Calculated properties

According to r2SCAN+rVV10, an atomically thin sheet of Sc₃SbTe₆ (remark: doubtful: it includes the strain energy of another functional's geometry) has an alloy formation energy referenced to the corresponding Sc₂Te₃ and Sb₂Te₃ sheets of -6.713 meV per atom.